crystal & case & functional & remark & E$_{t}$ − E$_{v}$ (+1/0), 4H-SiC [eV] & +1/0 transition level below the CBM of 4H-SiC [eV] & thermodynamic transition level ε(+1/0) relative to the valence band maximum of amorphous SiO$_{2}$ [eV] & energy from the +1/0 transition level up to the amorphous SiO$_{2}$ CBM [eV] \\
\hline
a C dangling bond (backed by three Si) near the interface of nitrided SiO2 on 4H-SiC(11-20) & 0.8 Å into the 4H-SiC from interface 1 & HSE06 & one site in one model; one charge is only metastable; this method failed its lab check & -0.40 & 3.53 & 2.14 & 5.34 \\